First-principles data

PET-OMat-S (machine-learned potential) predicts that the point defect V_{Sb}⁰ (5-fold site) in AgSb3Ta2 (P-4m2) (24 atoms per supercell, pure elements as reference) has a formation energy of 3.32 eV.
r2SCAN+D3(BJ)-ATM predicts that Al3BGa2In3N12Sc3 (P3) has a calculated band gap of 1.65 eV.
MACE-MPA-0 (machine-learned potential) predicts that a two-dimensional crystal of GeIPSn (remark: doubtful: it relaxed to a cell whose proportions differ from the given one's by over 8%) has a mean in-plane Young's modulus of the sheet of 26.51 N/m.
AM05 gives Cd4HgZnSe3Te3 (Cm) (remark: doubtful: the gap is so narrow that the bands may be inverted) a hole mass (harmonic mean over directions) of 0.108 m_e.
PBEsol gives a two-dimensional crystal of CuO2Sn (P4mm) (3 layers thick) (remark: doubtful) a work function of 5.30 eV.
r2SCAN+SOC gives a two-dimensional crystal of GeSb2SeTe3 (R3m) (number of layers: 1) (remark: doubtful: it includes the strain energy of another functional's geometry) a formation energy of -0.08 eV/atom.
PBEsol gives a Mo2NbW2(010) slab (Fmm2) (film thickness 4.5 Å) a mean distance to the nearest neighbour of 2.558 Å, a distance between the film's outermost nuclei of 2.404 Å and a shortest distance between two atoms of 2.489 Å.
r2SCAN gives a CuPt-ordered AlAs2Ga(11-20) slab (R3m) (film thickness 6.1 Å) a calculated smallest direct gap of 0.730 eV.
LDA predicts that the point defect As_{Se} (site 2 of 4) in HfSSe (P3m1) (As doping level: 25%) has a calculated gap between filled and empty levels of 0.000 eV.
PBE gives a theta-alumina(100) slab (C2/m) (film thickness 17.4 Å) an ionization energy of 6.84 eV.
PET-MAD-S 1.6 (machine-learned potential) gives the point defect F_{C} in CMo2N2Nb (P3m1) (1 in every 4 substituted) a substitution energy of 0.08 eV.
PBE predicts that a Ge2MoSi2W(110) slab (P4mm) (film thickness 4.6 Å) has a work function of 4.54 eV.
PBEsol gives an Al3CoCu(11-20) slab (P3m1) (film thickness 4.0 Å) a density of states within about 0.2 eV of the Fermi level of 0.794 states/eV per atom.
PET-MAD-S 1.6 (machine-learned potential) gives a hexagonal close-packed aluminum(10-11) slab (film thickness 10.9 Å) a surface energy of 0.95 J/m2. Experiment gives Al (Fm-3m) a mean surface energy of 1.08 J/m² (at the melting point).
PBE predicts that the (11-20) surface of Ga2AsSb (P3m1) (8.4 Å film) has a calculated band gap of 1.09 eV. In experiments on bulk GaAs0.5Sb0.5 (alloy, F-43m), the band gap is 0.81 eV.
PBE predicts that the point defect Cd_{In} in φ-AgIn2 (I4/mcm) (Cd doping level: 6.25%) has a density of states within about 0.4 eV of the Fermi level of 0.389 states/eV per atom.